Computed values

- Cr2MoN3 (space group P-62m), 42% unlike-species pairs, P-62m ordering: DFT-r2SCAN (remark: doubtful: it includes the strain energy of another functional's geometry) energy relative to the P-62m order with 50% unlike pairs -82.16 meV/atom
- Pd6Ge2Si (space group P-62m), P-62m order with 42% unlike pairs: DFT (LDA) (remark: doubtful: it includes the strain energy of another functional's geometry) energy relative to the P-62m order with 50% unlike pairs 29.42 meV/atom